formula	symmetry	method	result
rhombohedral rubidium ytterbium oxide (RbYbO2)	R-3m, No. 166	r2SCAN	m_e* (DOS) 19 m_e; conduction-band effective DOS at 300 K 2.1e+21 per cm³; energy distance to the next-lowest conduction band with the same spin orientation 2.49 eV; absolute energy difference between the majority- and minority-spin conduction band edges 2.55 eV; hole eff. mass 2.6 m_e; hole DOS effective mass 3.5 m_e
monoclinic zinc gallium vanadium oxide (ZnGa2VO6)	C2/c, No. 15	r2SCAN+U	V magnetic moment 0.75 μB
tetragonal Sr-Zn-In-Sn compound Sr2Zn3In4Sn	P-4m2, No. 115	r2SCAN	Sr 4d projected DOS at the Fermi level (states/eV per Sr atom) 0.27; Zn 3d projected DOS at the Fermi level (states/eV per Zn atom) 0.007; In 5s projected DOS at the Fermi level (states/eV per In atom) 0.032; In 5p projected DOS at the Fermi level (states/eV per In atom) 0.29; Sn 5s projected DOS at the Fermi level (states/eV per Sn atom) 0.055; Sn 5p projected DOS at the Fermi level (states/eV per Sn atom) 0.20
trigonal cesium strontium calcium fluoride (Cs3SrCa2F9)	P-3m1, No. 164	r2SCAN+SOC	energy separation of the spin-split valence bands 0.00 meV; α (VB spin splitting) 0.00 eV Å; conduction-electron spin splitting 0.00 meV; spin-splitting parameter α of the conduction band 0.00 eV Å
cubic strontium cerium oxide (Sr6CeO8)	Fm-3m, No. 225	HSE06	calculated energy gap 4.60 eV
monoclinic Pd-Pt-Au compound Pd2PtAu2	C2/m, No. 12	r2SCAN	spontaneous magnetization 0.067 T; spin polarization P at the Fermi energy -22 %
tetragonal magnesium neptunium nitride (Mg3NpN4)	I4/mmm, No. 139	r2SCAN	formation energy from the elements -1.25 eV per atom
tetragonal barium calcium platinum antimonide (Ba2CaPt4Sb3)	P-4m2, No. 115	r2SCAN+rVV10	bare conduction-electron plasma energy E_p 3.48 eV; minimum unscreened ħω_p over polarizations 2.91 eV; position of the lowest plasmon resonance 12.27 eV; solar energy absorption of an opaque layer 52 %; luminous transmittance of a 10 nm thick film 38 %; hyperbolic bandwidth 0.00 eV
tetragonal Ti2FeCoPt2Al2	P-4m2, No. 115	r2SCAN	real dielectric function ε_1(633 nm) 11; imaginary dielectric function ε_2(633 nm) 18
tetragonal Mg2Zr2NiPtZn2	P-4m2, No. 115	r2SCAN	number of electrons in occupied 4d states per Zr atom 3.7; E_F-referenced center of mass of the occupied Zr 4d partial DOS -2.03 eV; number of electrons in occupied 3d states per Ni atom 8.9; E_F-referenced center of mass of the occupied Ni 3d partial DOS -1.71 eV; number of electrons in occupied 5d states per Pt atom 9.1; E_F-referenced center of mass of the occupied Pt 5d partial DOS -3.63 eV
monoclinic cesium americium sulfide (Cs2AmS3)	C2/m, No. 12	r2SCAN+rVV10	formation energy from the elements -1.53 eV per atom
monoclinic calcium cadmium bromide (CaCdBr4)	C2/m, No. 12	r2SCAN+rVV10	first-neighbor distance r(Cd–Br) 2.78 Å; first-neighbor distance r(Ca–Br) 2.87 Å